DFT results

the aqueous cleavage of the Ge-Ge bond of GeH2(GeH3)-GeH3 (a cluster model of germanium) by HF2⁻ with NH4⁺, 3 further explicit waters, etchant at 1 mol/L, its parts already together, direct path with no adduct by LC-ωPBE-D3(BJ)/SMD//B3LYP-D4 (remark: this method missed its lab check) -> ΔG of the reactant complex vs. separated reactants (25 °C) 23.8 kJ mol⁻¹, Gibbs energy of the first intermediate relative to the separated reactants (with the bond broken and a new group on the center, 25 °C) 167.6 kJ/mol, ΔG(IM2) relative to isolated reactants (bond cleaved, new group on central atom, T = 25 °C) 166.8 kJ mol⁻¹, ΔG of the product complex vs. separated reactants (25 °C) 34.4 kJ mol⁻¹
H₃O⁺-assisted hydrolysis of Si(OH)F₂–OSi(OH)₃ (a cluster mimicking SiO₂) at the Si–O bond in water, 3 extra explicit H2O, [etchant] = 1 M, associative pathway by ωB97M-V/C-PCM//B3LYP-D4 (remark: this method missed its lab check; probably too high, as the hydronium must stay beside the bond) -> ΔG of the reactant complex vs. separated reactants (25 °C) 31.4 kJ mol⁻¹, free energy of the Si–O bond-forming transition state TS1 relative to the isolated reactants at 25 °C 55.1 kJ mol⁻¹, ΔG for forming the first intermediate, an adduct, from the separate reactants at 25 °C 53.1 kJ mol⁻¹, Gibbs energy ΔG of transition state 2 (transfer of hydrogen) relative to the infinitely separated reactants at 25 °C 82.7 kJ mol⁻¹, relative free energy at 25 °C of the adduct formed as the second intermediate, with the sum of the isolated reactants set to zero 77.3 kJ mol⁻¹, Gibbs energy ΔG of transition state 3 (hydrogen transfer step) with respect to infinitely separated reactants at 25 °C 79.7 kJ mol⁻¹
aqueous cleavage of the Hf-N bond of Hf(NH2)3-NHHf(NH2)3 (a cluster model of a nitrogen-rich nitride of Hf) by water, pure-water hydrolysis, 3 explicit water molecules added by LC-ωPBE-D3(BJ)/SMD//B3LYP-D4 (remark: this method missed its lab check; includes the metal's uptake of water; the metal may hold too few waters; forms with a further bridge, which can be much lower, were left out) -> ΔG of the reactant complex vs. separated reactants (25 °C) -421.8 kJ mol⁻¹, activation free energy ΔG‡ for breaking the Hf-N bond at 25 °C (referenced to infinitely separated reactants) -364.6 kJ mol⁻¹, ΔG of the product complex vs. separated reactants (25 °C) -373.2 kJ mol⁻¹
Zr-O bond breaking by H₂O₂(aq), without O-O scission, in ZrO₂ modeled as a ZrF₃-OZr(OH)₃ cluster, 1 M etchant, 3 more waters treated explicitly, bond from the metal to the incoming group forms first by LC-ωPBE-D3(BJ)/SMD//B3LYP-D4 (remark: this method missed its lab check; includes the metal's uptake of water; the metal may hold too few waters; forms with a further bridge, which can be much lower, were left out) -> ΔG of the reactant complex vs. separated reactants (25 °C) -58.7 kJ mol⁻¹, free energy of the Zr–O bond-forming transition state TS1 relative to the isolated reactants at 25 °C -29.6 kJ mol⁻¹, Gibbs free energy of the first intermediate (bond intact, new non-water ligand on the metal) relative to the separated reactants at 25 °C -59.9 kJ mol⁻¹, Gibbs energy ΔG of transition state 2 (transfer of hydrogen) relative to the infinitely separated reactants at 25 °C -59.1 kJ mol⁻¹, Gibbs free energy of the second intermediate (bond intact, new non-water ligand on the metal) relative to the separated reactants at 25 °C -91.3 kJ mol⁻¹, Gibbs free energy at 25 °C of the 3rd intermediate (bond uncleaved, newly coordinated non-aqua ligand on the metal) minus that of the isolated reactants -94.8 kJ mol⁻¹
Si-N bond breaking by H₃PO₄(aq) in a cluster model of polysilazane or H-rich silicon nitride (SiH₂(NH₂)-NHSiH₃), 3 extra explicit H2O, [etchant] = 1 M, associative pathway by ωB97M-V/C-PCM//B3LYP-D4 (remark: this method missed its lab check) -> ΔG of the reactant complex vs. separated reactants (25 °C) 2.8 kJ mol⁻¹, free energy of the Si–O bond-forming transition state TS1 relative to the isolated reactants at 25 °C 11.7 kJ mol⁻¹, ΔG for forming the first intermediate, an adduct, from the separate reactants at 25 °C -37.8 kJ mol⁻¹, TS2 free energy vs. free reactants (2 H transfers, 25 °C) 7.2 kJ mol⁻¹, relative free energy at 25 °C of the adduct formed as the second intermediate, with the sum of the isolated reactants set to zero -28.6 kJ mol⁻¹, ΔG of the product complex vs. separated reactants (25 °C) -59.0 kJ mol⁻¹
the aqueous cleavage of the Si-N bond of Si(NH2)2F-N(SiH3)2 (a cluster model of silicon nitride) by H3PO4, 3 further explicit waters, etchant at 1 mol/L, associative path by r2SCAN-D4/SMD//B3LYP-D4 (remark: this method missed its lab check) -> ΔG of the reactant complex vs. separated reactants (25 °C) 5.6 kJ mol⁻¹, free energy of the Si–O bond-forming transition state TS1 relative to the isolated reactants at 25 °C 19.9 kJ mol⁻¹, ΔG for forming the first intermediate, an adduct, from the separate reactants at 25 °C -19.2 kJ mol⁻¹, TS2 free energy vs. free reactants (2 H transfers, 25 °C) -12.2 kJ mol⁻¹, relative free energy at 25 °C of the adduct formed as the second intermediate, with the sum of the isolated reactants set to zero -46.9 kJ mol⁻¹, ΔG(TS3, Si–O formation) vs. separated reactants at 25 °C -40.8 kJ mol⁻¹
cleavage of the Si–Ge bond by HF in water for the SiH₃-GeH₃ cluster model of SiGe, 3 extra explicit H2O, [etchant] = 1 M, associative pathway by ωB97M-V/C-PCM//B3LYP-D4 (remark: this method missed its lab check) -> ΔG of the reactant complex vs. separated reactants (25 °C) 39.9 kJ mol⁻¹, Gibbs energy change at 25 °C on going from the separated reactants to transition state 1 (Si-F formation accompanied by 2 H transfers) 89.9 kJ mol⁻¹, free energy of the adduct intermediate relative to the isolated reactants at 25 °C 90.0 kJ mol⁻¹, free energy at 25 °C of the transition state TS2 for Si–Ge cleavage with 2-fold H transfer relative to the reactants at infinite separation 94.0 kJ mol⁻¹, ΔG of the product complex vs. separated reactants (25 °C) -42.5 kJ mol⁻¹
hydrolysis of the Ga–As bond in the GaAs cluster model Ga(OH)₂(H₂O)-AsH₂ by H2O in aqueous solution, 1 further explicit water, in pure water, hydrolysis by LC-ωPBE-D3(BJ)/SMD//B3LYP-D4 (remark: this method missed its lab check; includes the metal's uptake of water; the metal may hold too few waters) -> ΔG of the reactant complex vs. separated reactants (25 °C) 5.6 kJ mol⁻¹, Gibbs energy of the first transition state relative to the separated reactants (3 H transfers, 25 °C) 68.0 kJ/mol, free energy ΔG of the uncleaved intermediate (no group other than water added to the metal) measured from the separate reactants at 25 °C 20.3 kJ mol⁻¹, Gibbs energy of the second transition state relative to the separated reactants (Ga-O forms and Ga-As breaks, 25 °C) 60.3 kJ/mol, ΔG of the product complex vs. separated reactants (25 °C) 15.7 kJ mol⁻¹
aqueous cleavage of the Si-O bond of Si(OSi(OH)3)(OH)2-OSi(OH)3 (a cluster model of SiO2) by H3PO4, 3 extra explicit H2O, [etchant] = 1 M, associative pathway by PBE0-D3(BJ)/SMD//B3LYP-D4 (remark: this method missed its lab check) -> ΔG of the reactant complex vs. separated reactants (25 °C) -1.4 kJ mol⁻¹, free energy of the Si–O bond-forming transition state TS1 relative to the isolated reactants at 25 °C 58.8 kJ mol⁻¹, free energy of the adduct intermediate relative to the isolated reactants at 25 °C 50.3 kJ mol⁻¹, free energy of the second transition state (Si–O bond breaking and hydrogen transfer) with respect to the isolated reactants at 25 °C 59.3 kJ mol⁻¹, ΔG of the product complex vs. separated reactants (25 °C) 10.0 kJ mol⁻¹
reaction in which H₂O₂ oxidizes the Si-Si bond of the silicon model cluster Si(OH)₃-SiH₃ in water, 1 mol L⁻¹ etchant, stepwise oxidation mechanism, no extra explicit waters by PBE0-D3(BJ)/SMD//B3LYP-D4 (remark: this method missed its lab check) -> ΔG of the reactant complex vs. separated reactants (25 °C) 18.5 kJ mol⁻¹, first transition-state free energy with respect to infinitely separated reactants (silicon–oxygen bond formation and hydrogen transfer, 25 °C) 121.3 kJ mol⁻¹, free energy of the adduct intermediate relative to the isolated reactants at 25 °C 77.2 kJ mol⁻¹, G_rel of TS2 (Si–O formation + Si–Si scission + O–O scission + H transfer, 25 °C, zero at isolated reactants) 89.9 kJ mol⁻¹, ΔG of the product complex vs. separated reactants (25 °C) -515.4 kJ mol⁻¹
aqueous-phase H₃O⁺-promoted hydrolysis of the Si–O linkage in a Si(OSiH₃)₂(NH₂)-OSiH₃ cluster representing silicon oxynitride, 3 extra explicit H2O, [etchant] = 1 M, associative pathway by r2SCAN-D4/SMD//B3LYP-D4 (remark: this method missed its lab check) -> ΔG of the reactant complex vs. separated reactants (25 °C) 5.2 kJ mol⁻¹, free energy of the Si–O bond-forming transition state TS1 relative to the isolated reactants at 25 °C 17.9 kJ mol⁻¹, ΔG for forming the first intermediate, an adduct, from the separate reactants at 25 °C 2.1 kJ mol⁻¹, Gibbs energy ΔG of transition state 2 (transfer of hydrogen) relative to the infinitely separated reactants at 25 °C 7.1 kJ mol⁻¹, relative free energy at 25 °C of the adduct formed as the second intermediate, with the sum of the isolated reactants set to zero 2.9 kJ mol⁻¹, relative free energy ΔG of the adduct INT3 at 25 °C with the separated reactants as reference 13.6 kJ mol⁻¹
F⁻-induced Si–N bond scission in Si(OH)₃-NH₂ (a cluster representing silicon nitride) in water, 2 extra explicit H2O, [etchant] = 1 M, associative pathway by r2SCAN-D4/SMD//B3LYP-D4 (remark: this method missed its lab check) -> ΔG of the reactant complex vs. separated reactants (25 °C) -5.1 kJ mol⁻¹, free energy of the Si–F bond-forming transition state TS1 relative to the isolated reactants at 25 °C 30.3 kJ mol⁻¹, ΔG for forming the first intermediate, an adduct, from the separate reactants at 25 °C 13.0 kJ mol⁻¹, Gibbs energy ΔG of transition state 2 (transfer of hydrogen) relative to the infinitely separated reactants at 25 °C 19.2 kJ mol⁻¹, relative free energy at 25 °C of the adduct formed as the second intermediate, with the sum of the isolated reactants set to zero 8.7 kJ mol⁻¹, relative free energy ΔG of the adduct INT3 at 25 °C with the separated reactants as reference -2.4 kJ mol⁻¹
the aqueous cleavage of the Si-C bond of SiF3-CH3 (a cluster model of a low-k organosilicate) by acid hydrolysis with H3O⁺, 2 further explicit waters, etchant at 1 mol/L, associative path by ωB97M-V/C-PCM//B3LYP-D4 (remark: this method missed its lab check; probably too high, as the hydronium must stay beside the bond) -> ΔG of the reactant complex vs. separated reactants (25 °C) 44.2 kJ mol⁻¹, free energy of the adduct intermediate relative to the isolated reactants at 25 °C 78.1 kJ mol⁻¹, Gibbs energy of the second transition state relative to the separated reactants (Si-O forms, Si-C breaks and 2 H transfers, 25 °C) 198.3 kJ/mol, ΔG of the product complex vs. separated reactants (25 °C) -7.8 kJ mol⁻¹
Ga(OH)₂(H₂O)–AsH₂ + H2O (aqueous Ga–As cleavage assisted by NH₃, GaAs cluster model), hydrolytic pathway, 1 M etchant, 3 added explicit waters by r2SCAN-D4/SMD//B3LYP-D4 (remark: this method missed its lab check; includes the metal's uptake of water; the metal may hold too few waters) -> ΔG of the reactant complex vs. separated reactants (25 °C) -30.9 kJ mol⁻¹, G(TS1) − G(separated reactants) for H transfer at 25 °C 50.7 kJ mol⁻¹, ΔG of the product complex vs. separated reactants (25 °C) -22.0 kJ mol⁻¹
wet-chemical Si-Si bond oxidation by aqueous peracetic acid in a SiH₂F-SiH₃ cluster representing silicon, microsolvated by 3 additional H2O, c(etchant) = 1 mol/L, oxidation in multiple steps by LC-ωPBE-D3(BJ)/SMD//B3LYP-D4 (remark: this method missed its lab check) -> ΔG of the reactant complex vs. separated reactants (25 °C) 23.6 kJ mol⁻¹, Gibbs energy change at 25 °C on going from the separated reactants to transition state 1 (Si-O formation accompanied by 2 H transfers) 35.6 kJ mol⁻¹, free energy of the adduct intermediate relative to the isolated reactants at 25 °C 33.8 kJ mol⁻¹, ΔG‡ of TS2 measured from the separated reactants at 25 °C (Si–O formation with Si–Si and O–O scission and 2 H transfers) 93.9 kJ mol⁻¹, ΔG of the product complex vs. separated reactants (25 °C) -507.9 kJ mol⁻¹
the aqueous cleavage of the Si-N bond of Si(NH2)3-NHSi(OH)3 (a cluster model of silicon nitride) by water (helped by H3PO4), 3 further explicit waters, etchant at 1 mol/L, associative path by PBE0-D3(BJ)/SMD//B3LYP-D4 (remark: this method missed its lab check) -> ΔG of the reactant complex vs. separated reactants (25 °C) -32.4 kJ mol⁻¹, free energy of the Si–O bond-forming transition state TS1 relative to the isolated reactants at 25 °C 3.1 kJ mol⁻¹, ΔG for forming the first intermediate, an adduct, from the separate reactants at 25 °C -39.7 kJ mol⁻¹, relative free energy at 25 °C of the adduct formed as the second intermediate, with the sum of the isolated reactants set to zero -79.0 kJ mol⁻¹, TS3 Gibbs energy vs. free reactants (2 H transfers, 25 °C) -41.3 kJ mol⁻¹, relative free energy ΔG of the adduct INT3 at 25 °C with the separated reactants as reference -61.5 kJ mol⁻¹